DFT results

When MgZr5In4 [P4/mmm] is calculated with r2SCAN, the cell volume per atom is 22 A^3/atom. We ran r²SCAN+U+rVV10 on NaAgMnI4 [I-4] and found that its cell volume per atom is 38 A^3/atom. When LaCeSbO2 [I4mm] is calculated with r2SCAN, the cell volume per atom is 22 A^3/atom. We ran r²SCAN+U on Cs2UI5Br [Cm] and found that its cell volume per atom is 48 A^3/atom. When YAgCdCl6 [P-31c] is calculated with r²SCAN+rVV10, the cell volume per atom is 25 A^3/atom. When Ca2Pd2Bi [Immm] is calculated with r2SCAN, the cell volume per atom is 24 A^3/atom. When SrPb2HgF8 [Pmmm] is calculated with r2SCAN, the cell volume per atom is 16 A^3/atom. When NiMnI4 [R-3m] is calculated with r²SCAN+U+rVV10, the cell volume per atom is 32 A^3/atom.